thermal ALD of Ti5Si3 on Si/Ti-terminated Ti5Si3(0001) from Ti(N(CH3)2)4, then SiH4, then H2 (doses: 10 Pa for 2 s then 100 Pa for 10 s then 100 Pa for 10 s, with 5 s purges) was studied in a mean-field microkinetic model on r²SCAN+rVV10//rev-vdW-DF2 (worse than guessing on published processes) (remark: this model missed its lab check; the model has no sink for the precursor's carbon, so any that stays limits growth; no growth of Ti5Si3, with solid TiH2 favoured; that may be false, as this functional puts deposition too far uphill), where its net Si deposition per ALD cycle at 200 °C equals 0.021 atoms/nm² and its net Ti deposition per ALD cycle at 200 °C equals 0.00 atoms/nm². thermal ALD of TiSi on Si-terminated TiSi(210) (axes b < c < a) from Ti(CH3)2Cp2, then SiH4, then H2 (doses: 10 Pa for 2 s then 100 Pa for 10 s then 100 Pa for 10 s, with 5 s purges) was studied in a mean-field microkinetic model on rev-vdW-DF2 (worse than guessing on published processes) (remark: this model missed its lab check; growth from the precursor alone may be false; the model has no sink for the precursor's carbon, so any that stays limits growth; no growth of TiSi, with solid SiC favoured; that may be false, as this functional puts deposition too far uphill; the cycles swing, perhaps falsely, and their mean is taken), where its net Si deposition per ALD cycle at 400 °C equals 0.27 atoms/nm² and its net Ti deposition per ALD cycle at 400 °C equals 0.14 atoms/nm².